| Formula | System | Method | Remark | Tension-positive in-plane stress of the strain-matched bulk in the direction of the 4.99 Å cell edge [GPa] | in-plane σ$_{bulk}$ perpendicular to the 4.99 Å cell edge at the same strain (σ > 0 in tension) [GPa] | Magnitude of the in-plane shearing stress parallel to the cell's 4.99 Å side in a bulk crystal under identical strain [GPa] |
|---|---|---|---|---|---|---|
| slab model of the orthorhombic Pca21 ZrO$_{2}$ (001) surface (free-standing, 6 cation layers) | polar c axis, -1.5% in-plane biaxial strain, unpassivated, face labels refer to the polarization before relaxation | r2SCAN+rVV10 | not checked against measurements | -7.12 | -7.45 | 0.03 |